Relaxed structures from a DFT study of a Ga dangling bond (backed by three N) near the interface of SiO2 on the polar faces of GaN

They can include metastable forms and reference structures, such as a clean host or a free molecule. Learned potentials proposed many of the starting structures, and made any amorphous part.

A reaction's end (Ga79H9N76O73Si33), relaxed in r2SCAN:
270
Lattice="11.4786 0 0 -0.4415 11.4701 0 0.483 -0.349 25.1699" pbc="T T T"
N 2.306 8.856 0.42
N 8.462 7.211 0.501
N 4.601 11.121 0.588
N 9.385 4.189 0.685
N 6.256 4.887 0.735
N 3.232 5.74 0.698
N 0.122 6.485 0.7
N 5.418 8.018 0.669
N 1.889 0.465 0.84
N 1.016 3.475 0.834
N 10.71 9.567 0.81
N 7.723 10.362 0.828
N 10.318 1.196 0.893
N 7.202 1.931 0.884
N 4.118 2.729 0.956
Ga 1.886 7.066 1.248
Ga 10.256 7.739 1.241
Ga 4.079 9.354 1.2
Ga 3.723 0.888 1.333
Ga 11.126 4.743 1.349
Ga 8.021 5.439 1.26
Ga 7.202 8.557 1.317
Ga 1.029 10.092 1.306
Ga 6.764 0.12 1.377
Ga 8.98 2.438 1.426
Ga 2.77 4.002 1.42
Ga 5.005 6.21 1.359
Ga 0.566 1.711 1.49
Ga 5.889 3.191 1.517
Ga 9.456 10.895 1.479
N 8.065 5.492 3.248
N 1.904 7.041 3.229
N 10.252 7.773 3.227
N 4.1 9.316 3.196
N 6.761 0.122 3.336
N 3.686 0.889 3.313
N 11.149 4.72 3.307
N 4.996 6.256 3.301
N 7.196 8.539 3.269
N 1.023 10.065 3.264
N 0.586 1.679 3.408
N 8.954 2.437 3.376
N 5.879 3.188 3.43
N 2.774 3.977 3.353
N 9.418 10.846 3.399
Ga 1.917 0.374 3.942
Ga 3.225 5.768 3.933
Ga 0.122 6.521 3.884
Ga 8.509 7.258 3.928
Ga 5.421 8.051 3.911
Ga 2.358 8.812 3.902
Ga 10.737 9.538 3.929
Ga 4.553 11.076 3.941
Ga 10.288 1.167 4.01
Ga 7.2 1.897 4.013
Ga 4.093 2.678 3.985
Ga 1.007 3.476 3.983
Ga 9.378 4.234 3.959
Ga 6.324 4.993 3.974
Ga 7.642 10.316 3.971
N 1.9 0.367 5.891
N 10.287 1.151 5.949
N 4.094 2.684 5.934
N 1.011 3.459 5.915
N 9.375 4.225 5.912
N 6.316 4.988 5.923
N 3.245 5.751 5.883
N 0.13 6.514 5.855
N 8.505 7.262 5.892
N 5.438 8.046 5.884
N 2.369 8.811 5.858
N 10.734 9.546 5.877
N 7.644 10.318 5.93
N 4.56 11.076 5.899
N 7.189 1.903 5.954
Ga 3.665 0.876 6.518
Ga 0.592 1.66 6.532
Ga 2.77 3.979 6.54
Ga 11.151 4.724 6.51
Ga 1.912 7.027 6.468
Ga 10.27 7.78 6.521
Ga 1.015 10.051 6.518
Ga 6.757 0.116 6.581
Ga 8.957 2.429 6.562
Ga 5.872 3.202 6.558
Ga 8.064 5.494 6.593
Ga 5.004 6.268 6.552
Ga 7.199 8.541 6.57
Ga 4.123 9.307 6.561
Ga 9.422 10.82 6.559
N 1.935 7.022 8.396
N 6.758 0.12 8.541
N 3.655 0.875 8.452
N 0.61 1.656 8.471
N 8.956 2.414 8.499
N 5.864 3.204 8.513
N 2.756 3.989 8.499
N 11.141 4.703 8.454
N 5.024 6.27 8.52
N 10.258 7.77 8.473
N 7.212 8.547 8.538
N 4.139 9.309 8.54
N 1.008 10.025 8.462
N 9.444 10.815 8.516
N 8.045 5.483 8.562
Ga 4.078 2.661 9.048
Ga 0.164 6.506 8.978
Ga 1.899 0.334 9.11
Ga 10.322 1.156 9.109
Ga 0.975 3.439 9.11
Ga 9.382 4.192 9.142
Ga 3.247 5.79 9.101
Ga 2.342 8.777 9.097
Ga 7.191 1.921 9.155
Ga 6.279 4.964 9.244
Ga 8.514 7.264 9.204
Ga 5.475 8.03 9.209
Ga 10.749 9.519 9.183
Ga 7.681 10.335 9.189
Ga 4.529 11.133 9.165
N 0.236 6.505 10.847
N 1.89 0.249 11.004
N 10.375 1.184 11.016
N 4.007 2.68 10.961
N 2.391 8.74 11.043
N 7.172 1.933 11.098
N 0.96 3.464 11.141
N 9.382 4.173 11.089
N 3.279 5.787 11.054
N 7.737 10.373 11.131
N 8.505 7.248 11.191
N 5.493 8.059 11.242
N 10.777 9.434 11.201
N 4.477 11.18 11.161
N 6.23 4.935 11.262
Ga 2.757 4.012 11.38
Ga 4.119 9.354 11.481
Ga 11.124 4.83 11.582
Ga 10.351 7.576 11.649
Ga 6.767 0.152 11.732
Ga 8.985 2.364 11.721
Ga 5.758 3.082 11.747
Ga 1.904 6.988 11.746
Ga 9.551 10.873 11.735
Ga 0.668 1.569 11.766
Ga 8.038 5.42 11.788
Ga 1.087 9.982 11.789
Ga 3.525 1.019 11.871
Ga 7.286 8.631 11.913
Ga 4.962 6.278 11.957
O 10.678 6.014 13.06
N 2.032 1.45 13.245
O 4.999 2.203 13.254
H 2.701 4.575 13.331
H 1.754 6.839 13.262
O 10.727 -0.054 13.361
H 3.006 3.877 13.352
O 6.589 -0.185 13.471
O 8.935 1.92 13.479
O 8.224 5.297 13.582
O 1.546 9.803 13.562
H 1.824 0.568 13.718
O 7.407 8.964 13.714
O 4.739 6.331 13.788
H 2.153 2.116 14.002
Si 9.745 0.815 14.338
Si 9.654 5.561 14.255
Si 6.995 10.351 14.468
Si 5.05 2.504 14.847
O 3.201 8.129 14.917
Si 2.37 9.525 14.912
O 6.131 3.71 14.957
O 10.199 4.229 14.976
O 3.456 10.736 15.013
O 8.302 11.185 15.004
Si 3.93 6.7 15.143
O 3.567 3.026 15.315
O 9.677 6.814 15.288
O 10.628 1.634 15.449
O 2.77 5.54 15.37
O 1.036 3.464 15.717
O 5.967 10.181 15.729
O 5.433 1.239 15.767
Si 10.927 3.153 15.936
Si 2.517 4.063 15.999
Si 4.681 11.125 16.008
O 7.415 5.878 16.078
Si 6.844 4.353 16.246
O 1.446 9.559 16.227
Si 8.577 6.975 16.451
O 4.796 6.772 16.552
O 8.211 8.547 16.642
O 7.965 3.317 16.753
O 10.47 9.964 16.896
O 5.687 4.464 17.384
O 10.409 3.307 17.485
Si 0.476 9.641 17.495
Si 8.988 9.695 17.503
O 4.199 10.881 17.529
O 2.691 4.122 17.572
O 8.043 10.987 17.733
Si 5.309 5.963 17.895
O 9.17 6.519 17.887
Si 8.884 3.211 18.091
O 0.508 8.223 18.302
O 0.957 10.837 18.503
O 6.647 6.471 18.709
O 8.609 1.839 18.884
Si 7.997 0.35 19.047
Si 2.776 4.914 18.966
O 4.1 5.856 18.96
O 9.332 9.205 19.019
Si 4.866 -0.104 19.055
O 8.436 4.401 19.109
Si 8.187 6.009 19.076
O 6.406 0.356 19.197
O 1.481 5.858 19.169
O 3.98 1.236 19.297
Si 1.002 7.35 19.581
Si 1.197 -0.104 20.036
O 2.884 3.719 20.027
O 4.022 10.114 20.026
O 2.286 8.094 20.217
O 1.63 1.44 20.281
Si 3.106 2.149 20.32
Si 9.427 10.122 20.361
O 8.137 11.091 20.383
O 10.688 11.131 20.416
O 8.631 6.658 20.477
O 11.263 7.158 20.651
Si 2.868 9.421 20.941
O 1.662 10.497 21.05
Si 9.808 7.393 21.312
O 9.532 8.982 21.487
O 3.937 2.21 21.7
O 5.362 0.052 22.318
O 3.247 8.959 22.459
Si 4.835 1.479 22.809
O 9.697 6.77 22.83
O 5.74 8.961 23.385
O 4.939 4.482 23.482
O 11.075 4.583 23.521
O 2.34 5.04 23.542
O 1.138 7.641 23.484
O 6.049 2.241 23.577
O 9.785 2.227 23.599
O 8.376 4.418 23.613
O 6.988 6.564 23.636
O 1.13 1.191 23.715
O 7.797 -0.244 23.783
O 4.284 6.916 23.78
O 8.326 8.638 23.813
Si 2.294 8.704 23.768
Ga 5.61 10.701 23.762
O 9.921 10.654 23.812
Ga 0.772 5.894 23.91
Si 8.542 7.053 23.932
O 1.627 10.195 23.867
O 3.71 1.012 23.952
Si 9.801 3.766 24.03
Ga 6.617 4.01 23.957
Ga 10.864 0.895 24.091
Si 3.789 5.385 24.07
Si 5.747 7.56 24.067
Si 8.453 10.172 24.228
Si 2.312 0.273 24.251
H 7.654 1.549 25.028
H 1.507 3.071 24.98
H 11.139 9.339 24.964
H 4.692 2.408 25.111

A reaction's end (Ga79H9N76O73Si33), relaxed in r2SCAN:
270
Lattice="11.4786 0 0 -0.4415 11.4701 0 0.483 -0.349 25.1699" pbc="T T T"
N 2.325 8.868 0.425
N 8.484 7.221 0.505
N 4.624 11.138 0.592
N 9.411 4.201 0.69
N 6.279 4.902 0.734
N 3.252 5.754 0.706
N 0.144 6.497 0.713
N 5.438 8.037 0.675
N 1.916 0.48 0.843
N 1.04 3.488 0.84
N 10.737 9.583 0.817
N 7.75 10.379 0.835
N 10.344 1.207 0.896
N 7.23 1.946 0.885
N 4.145 2.744 0.957
Ga 10.282 7.755 1.249
Ga 4.1 9.371 1.205
Ga 3.749 0.904 1.341
Ga 8.045 5.45 1.263
Ga 1.908 7.081 1.256
Ga 7.227 8.572 1.319
Ga 1.056 10.108 1.314
Ga 6.788 0.136 1.379
Ga 9.009 2.451 1.431
Ga 2.795 4.016 1.426
Ga 11.151 4.756 1.36
Ga 5.029 6.225 1.359
Ga 0.593 1.724 1.495
Ga 5.916 3.207 1.517
Ga 9.484 10.909 1.488
N 1.935 7.064 3.236
N 10.288 7.795 3.237
N 4.131 9.336 3.204
N 6.796 0.14 3.339
N 3.718 0.908 3.32
N 11.183 4.739 3.316
N 8.101 5.51 3.251
N 5.029 6.274 3.3
N 7.231 8.555 3.27
N 1.058 10.088 3.273
N 0.62 1.696 3.412
N 8.994 2.455 3.381
N 5.915 3.208 3.429
N 2.806 3.996 3.358
N 9.458 10.865 3.409
Ga 3.257 5.791 3.933
Ga 0.158 6.54 3.894
Ga 8.546 7.276 3.932
Ga 5.455 8.068 3.909
Ga 2.388 8.833 3.915
Ga 10.778 9.559 3.944
Ga 4.587 11.097 3.946
Ga 1.95 0.396 3.955
Ga 10.328 1.187 4.023
Ga 7.238 1.919 4.01
Ga 4.128 2.698 3.986
Ga 1.04 3.491 3.991
Ga 9.414 4.253 3.968
Ga 6.358 5.015 3.974
Ga 7.68 10.333 3.969
N 1.943 0.396 5.907
N 7.239 1.93 5.947
N 4.137 2.71 5.933
N 1.048 3.477 5.922
N 9.418 4.247 5.921
N 6.359 5.016 5.921
N 3.282 5.782 5.877
N 0.174 6.537 5.865
N 8.554 7.284 5.895
N 5.481 8.063 5.88
N 2.401 8.84 5.874
N 10.79 9.574 5.897
N 7.695 10.335 5.925
N 4.602 11.101 5.907
N 10.338 1.176 5.966
Ga 3.707 0.908 6.525
Ga 5.919 3.228 6.547
Ga 2.809 4.01 6.531
Ga 11.196 4.748 6.524
Ga 1.955 7.051 6.488
Ga 10.318 7.804 6.53
Ga 6.814 0.14 6.558
Ga 0.641 1.685 6.567
Ga 9.005 2.453 6.57
Ga 8.107 5.518 6.597
Ga 5.039 6.287 6.557
Ga 7.242 8.559 6.564
Ga 4.166 9.32 6.551
Ga 1.066 10.09 6.554
Ga 9.469 10.844 6.566
N 1.983 7.052 8.417
N 6.835 0.145 8.51
N 3.715 0.914 8.466
N 0.67 1.684 8.52
N 9.009 2.437 8.51
N 5.923 3.234 8.496
N 2.796 4.028 8.465
N 11.195 4.731 8.464
N 5.058 6.284 8.521
N 10.315 7.807 8.482
N 7.261 8.566 8.53
N 4.191 9.316 8.523
N 1.075 10.089 8.522
N 9.498 10.842 8.522
N 8.097 5.51 8.568
Ga 4.12 2.738 9.029
Ga 0.213 6.534 8.994
Ga 10.369 1.179 9.127
Ga 7.234 1.946 9.141
Ga 1.052 3.489 9.149
Ga 9.439 4.218 9.147
Ga 3.281 5.79 9.149
Ga 2.4 8.803 9.115
Ga 4.612 11.137 9.08
Ga 1.98 0.396 9.177
Ga 6.323 4.991 9.237
Ga 8.57 7.293 9.202
Ga 5.526 8.035 9.2
Ga 10.802 9.553 9.197
Ga 7.734 10.349 9.176
N 4.064 2.771 10.915
N 0.276 6.539 10.864
N 10.412 1.188 11.047
N 4.612 11.156 11.043
N 7.202 1.949 11.093
N 1.013 3.507 11.132
N 9.426 4.193 11.094
N 3.302 5.801 11.071
N 2.453 8.798 11.07
N 7.792 10.372 11.117
N 2.033 0.382 11.17
N 8.565 7.28 11.188
N 5.552 8.059 11.23
N 10.846 9.487 11.207
N 6.268 4.964 11.258
Ga 4.205 9.361 11.46
Ga 3.825 1.034 11.646
Ga 11.176 4.858 11.597
Ga 6.854 0.151 11.708
Ga 0.674 1.683 11.727
Ga 9.01 2.393 11.72
Ga 5.788 3.117 11.716
Ga 2.809 4.041 11.737
Ga 10.407 7.616 11.661
Ga 8.076 5.45 11.759
Ga 1.957 7.01 11.762
Ga 1.151 10.026 11.817
Ga 9.577 10.873 11.757
Ga 7.327 8.635 11.914
Ga 4.968 6.289 11.963
O 10.681 6.025 13.079
O 4.884 2.034 13.191
H 2.818 3.997 13.266
H 1.73 6.947 13.269
O 6.043 11.157 13.396
O 10.518 -0.159 13.466
O 8.825 1.913 13.464
N 1.242 1.467 13.644
O 8.199 5.318 13.553
O 1.407 9.828 13.612
O 7.434 8.952 13.723
H 1.476 0.477 13.765
O 4.74 6.414 13.79
H 2.048 2.031 13.921
Si 9.619 5.582 14.243
Si 9.567 0.799 14.367
H 0.526 1.633 14.352
Si 6.897 10.3 14.462
Si 4.927 2.408 14.792
O 6.009 3.63 14.877
O 3.086 8.105 14.935
Si 2.271 9.504 14.929
O 10.105 4.236 14.983
O 3.351 10.723 15
Si 3.865 6.688 15.121
O 8.084 11.251 15.077
O 3.442 2.893 15.283
O 2.758 5.479 15.323
O 9.606 6.82 15.289
O 10.505 1.647 15.441
O 5.377 1.174 15.729
O 0.925 3.455 15.731
O 5.837 10.084 15.685
Si 2.446 4.013 15.938
Si 10.813 3.173 15.958
O 7.329 5.826 16.018
Si 4.59 11.07 15.992
Si 6.731 4.306 16.166
O 1.36 9.56 16.25
Si 8.477 6.928 16.431
O 4.714 6.779 16.544
O 7.844 3.273 16.713
O 8.107 8.497 16.654
O 10.372 9.923 16.896
O 5.572 4.439 17.297
O 10.279 3.3 17.494
O 2.625 4.072 17.517
Si 0.379 9.615 17.506
Si 8.893 9.641 17.51
O 4.118 10.836 17.514
O 7.938 10.924 17.74
Si 5.215 5.928 17.857
O 9.067 6.45 17.862
Si 8.743 3.174 18.069
O 0.433 8.191 18.298
O 0.848 10.814 18.515
O 6.551 6.424 18.682
O 8.495 1.793 18.852
Si 2.691 4.854 18.917
O 4.016 5.794 18.93
Si 4.776 -0.149 19.041
Si 7.901 0.302 19.044
O 9.258 9.166 19.024
O 8.291 4.35 19.098
O 1.397 5.805 19.121
Si 8.084 5.963 19.061
O 6.312 0.307 19.199
O 3.889 1.189 19.276
Si 0.934 7.296 19.558
O 2.785 3.661 19.986
O 3.932 10.07 20.011
Si 1.115 -0.155 20.061
O 2.227 8.016 20.205
O 1.578 1.375 20.339
Si 3.043 2.106 20.318
Si 9.346 10.089 20.364
O 8.054 11.056 20.381
O 10.601 11.104 20.439
O 8.557 6.611 20.456
O 11.193 7.113 20.627
Si 2.794 9.352 20.926
O 1.564 10.398 21.045
Si 9.739 7.352 21.287
O 9.453 8.938 21.478
O 3.927 2.199 21.668
O 5.358 0.054 22.314
O 3.224 8.914 22.434
Si 4.838 1.492 22.788
O 9.661 6.748 22.811
O 5.736 8.976 23.388
O 6.062 2.254 23.54
O 4.946 4.489 23.488
O 11.086 4.6 23.524
O 2.352 5.059 23.549
O 1.121 7.662 23.513
O 9.808 2.236 23.605
O 8.389 4.418 23.621
O 6.99 6.573 23.645
O 1.148 1.198 23.719
O 7.814 -0.238 23.785
O 4.296 6.927 23.791
O 8.334 8.645 23.832
Si 2.3 8.706 23.773
Ga 5.624 10.72 23.759
O 9.938 10.66 23.808
O 3.725 1.046 23.95
Ga 0.783 5.906 23.923
Si 8.544 7.058 23.939
O 1.673 10.213 23.864
Si 9.819 3.776 24.035
Ga 6.628 4.016 23.953
Ga 10.884 0.901 24.094
Si 3.802 5.397 24.079
Si 5.756 7.577 24.074
Si 8.472 10.181 24.234
Si 2.338 0.291 24.255
H 7.689 1.564 25.029
H 1.531 3.086 24.987
H 11.165 9.352 24.97
H 4.71 2.418 25.111

A reaction's end (Ga79H9N76O73Si33), relaxed in r2SCAN:
270
Lattice="11.4786 0 0 -0.4415 11.4701 0 0.483 -0.349 25.1699" pbc="T T T"
N 2.308 8.855 0.424
N 8.462 7.21 0.503
N 4.601 11.118 0.592
N 9.386 4.19 0.686
N 6.256 4.887 0.733
N 3.231 5.739 0.7
N 0.122 6.486 0.702
N 5.417 8.019 0.672
N 1.89 0.464 0.842
N 1.016 3.475 0.836
N 10.713 9.567 0.813
N 7.725 10.362 0.833
N 10.319 1.195 0.893
N 7.201 1.931 0.885
N 4.118 2.729 0.957
Ga 1.887 7.066 1.249
Ga 10.257 7.74 1.244
Ga 4.079 9.352 1.208
Ga 3.724 0.887 1.335
Ga 8.019 5.439 1.26
Ga 7.202 8.556 1.319
Ga 1.032 10.091 1.31
Ga 6.764 0.119 1.379
Ga 8.981 2.437 1.422
Ga 2.77 4.002 1.423
Ga 11.127 4.745 1.351
Ga 5.005 6.209 1.359
Ga 0.568 1.71 1.49
Ga 5.888 3.192 1.517
Ga 9.459 10.894 1.481
N 8.062 5.495 3.248
N 1.906 7.044 3.23
N 10.254 7.776 3.231
N 4.1 9.314 3.209
N 6.762 0.121 3.338
N 3.688 0.888 3.316
N 11.149 4.725 3.309
N 4.995 6.255 3.299
N 7.196 8.537 3.271
N 1.027 10.065 3.269
N 0.589 1.678 3.408
N 8.957 2.436 3.371
N 5.88 3.192 3.43
N 2.775 3.978 3.355
N 9.423 10.845 3.401
Ga 1.92 0.374 3.946
Ga 3.225 5.772 3.932
Ga 0.127 6.527 3.887
Ga 8.512 7.259 3.929
Ga 5.422 8.045 3.917
Ga 2.356 8.81 3.917
Ga 10.744 9.541 3.936
Ga 4.554 11.076 3.946
Ga 10.291 1.168 4.01
Ga 7.202 1.9 4.006
Ga 4.094 2.676 3.985
Ga 1.006 3.475 3.982
Ga 9.375 4.236 3.952
Ga 6.32 4.998 3.978
Ga 7.646 10.314 3.967
N 1.907 0.367 5.896
N 10.291 1.154 5.949
N 7.193 1.907 5.944
N 4.096 2.681 5.934
N 1.006 3.46 5.914
N 9.366 4.23 5.901
N 6.307 4.995 5.929
N 3.242 5.757 5.877
N 0.138 6.527 5.856
N 8.511 7.265 5.892
N 5.438 8.031 5.892
N 2.363 8.809 5.878
N 10.747 9.553 5.887
N 7.652 10.312 5.923
N 4.563 11.075 5.909
Ga 3.666 0.878 6.528
Ga 0.598 1.657 6.533
Ga 2.772 3.987 6.525
Ga 11.142 4.738 6.49
Ga 1.92 7.019 6.5
Ga 10.274 7.787 6.525
Ga 1.023 10.062 6.545
Ga 6.773 0.118 6.56
Ga 8.96 2.435 6.552
Ga 5.876 3.204 6.552
Ga 8.059 5.499 6.59
Ga 4.986 6.259 6.584
Ga 7.198 8.538 6.569
Ga 4.126 9.295 6.554
Ga 9.427 10.822 6.558
N 11.12 4.734 8.417
N 1.952 7.006 8.437
N 6.791 0.121 8.515
N 3.669 0.874 8.477
N 0.621 1.651 8.475
N 8.958 2.423 8.488
N 5.87 3.206 8.504
N 2.754 3.991 8.462
N 10.261 7.79 8.477
N 7.205 8.544 8.537
N 4.147 9.286 8.527
N 1.026 10.054 8.509
N 9.454 10.818 8.513
N 8.033 5.494 8.557
N 4.982 6.245 8.567
Ga 4.072 2.698 9.028
Ga 0.161 6.52 8.978
Ga 10.322 1.165 9.095
Ga 7.194 1.925 9.142
Ga 0.971 3.474 9.056
Ga 9.377 4.205 9.124
Ga 2.352 8.774 9.111
Ga 4.576 11.098 9.087
Ga 1.912 0.363 9.162
Ga 3.215 5.722 9.222
Ga 8.516 7.27 9.202
Ga 5.475 8.003 9.215
Ga 10.757 9.531 9.2
Ga 7.697 10.328 9.18
Ga 6.274 4.962 9.254
N 0.227 6.549 10.847
N 4.017 2.7 10.93
N 10.365 1.189 11
N 0.868 3.517 10.973
N 7.168 1.934 11.088
N 9.35 4.194 11.071
N 2.402 8.763 11.054
N 7.768 10.357 11.123
N 4.585 11.104 11.071
N 1.954 0.339 11.156
N 3.203 5.645 11.218
N 8.5 7.26 11.181
N 5.492 8.01 11.249
N 10.803 9.47 11.217
N 6.218 4.93 11.272
Ga 11.094 4.871 11.522
Ga 4.145 9.308 11.472
Ga 3.747 0.949 11.587
Ga 6.833 0.141 11.711
Ga 0.623 1.681 11.734
Ga 8.98 2.387 11.703
Ga 5.752 3.087 11.744
Ga 2.623 3.8 11.689
Ga 10.342 7.608 11.666
Ga 9.57 10.89 11.744
Ga 8.021 5.437 11.786
Ga 1.89 6.994 11.768
Ga 7.282 8.619 11.912
Ga 1.103 10.008 11.855
Ga 4.919 6.226 12.001
O 10.576 6.093 13.014
N 1.809 2.433 13.134
O 4.936 2.137 13.225
H 1.678 7.093 13.279
O 10.748 0.004 13.358
O 6.135 11.27 13.439
O 8.924 1.945 13.461
H 1.015 4.662 13.527
H 1.393 5.298 13.614
O 8.182 5.282 13.584
O 1.517 9.793 13.604
H 2.37 1.772 13.67
O 7.418 8.97 13.71
O 4.776 6.369 13.829
H 1.322 2.923 13.881
Si 9.612 5.592 14.236
Si 9.741 0.85 14.329
Si 6.994 10.359 14.454
Si 5.011 2.488 14.82
O 6.096 3.698 14.91
O 10.223 4.269 14.934
O 3.196 8.145 14.941
Si 2.364 9.542 14.934
O 3.454 10.753 15.002
O 8.297 11.208 14.976
Si 3.933 6.721 15.164
O 3.546 3.011 15.311
O 9.639 6.829 15.285
O 2.794 5.541 15.377
O 10.598 1.681 15.451
O 5.968 10.193 15.715
O 5.434 1.243 15.753
O 1.017 3.493 15.772
Si 10.898 3.197 15.944
Si 2.526 4.065 16
Si 4.679 11.131 16
O 7.375 5.889 16.057
Si 6.8 4.362 16.203
O 1.46 9.578 16.262
Si 8.538 6.978 16.448
O 4.781 6.812 16.582
O 7.927 3.335 16.726
O 8.186 8.551 16.652
O 10.462 9.951 16.891
O 5.646 4.477 17.344
O 10.359 3.358 17.478
Si 0.465 9.64 17.506
Si 8.981 9.693 17.504
O 4.194 10.883 17.519
O 2.702 4.122 17.574
O 8.038 10.988 17.724
Si 5.287 5.967 17.898
O 9.137 6.507 17.877
Si 8.833 3.225 18.072
O 0.496 8.215 18.303
O 0.926 10.833 18.525
O 6.624 6.469 18.712
O 8.578 1.845 18.854
Si 4.854 -0.109 19.049
Si 7.984 0.352 19.034
Si 2.767 4.907 18.971
O 4.091 5.848 18.977
O 9.329 9.213 19.022
O 8.383 4.397 19.108
Si 8.16 6.007 19.076
O 6.393 0.348 19.191
O 1.47 5.851 19.174
O 3.966 1.228 19.299
Si 0.99 7.345 19.582
O 2.869 3.711 20.031
O 4.011 10.105 20.018
Si 1.184 -0.107 20.057
O 2.272 8.09 20.221
O 1.619 1.436 20.297
Si 3.096 2.143 20.325
Si 9.414 10.126 20.366
O 8.129 11.104 20.373
O 8.618 6.653 20.473
O 10.678 11.129 20.452
O 11.248 7.161 20.651
Si 2.861 9.415 20.942
O 1.66 10.495 21.062
Si 9.791 7.392 21.309
O 9.502 8.979 21.488
O 3.935 2.206 21.701
O 5.362 0.049 22.319
O 3.247 8.954 22.458
Si 4.835 1.477 22.809
O 9.687 6.769 22.827
O 5.738 8.96 23.386
O 4.938 4.482 23.482
O 11.073 4.585 23.521
O 2.339 5.038 23.544
O 1.139 7.64 23.488
O 6.049 2.24 23.576
O 9.787 2.226 23.602
O 8.375 4.416 23.614
O 6.985 6.563 23.64
O 1.132 1.189 23.717
O 7.796 -0.246 23.788
O 4.282 6.915 23.784
O 8.323 8.637 23.821
Si 2.296 8.701 23.77
Ga 5.609 10.699 23.764
O 9.92 10.653 23.813
Ga 0.772 5.893 23.912
Si 8.538 7.053 23.935
O 1.631 10.193 23.87
O 3.713 1.01 23.955
Si 9.801 3.767 24.03
Ga 6.615 4.009 23.956
Ga 10.866 0.893 24.09
Si 3.788 5.384 24.072
Si 5.744 7.561 24.07
Si 8.452 10.172 24.233
Si 2.314 0.271 24.253
H 7.651 1.548 25.029
H 1.507 3.071 24.983
H 11.144 9.339 24.966
H 4.69 2.407 25.113
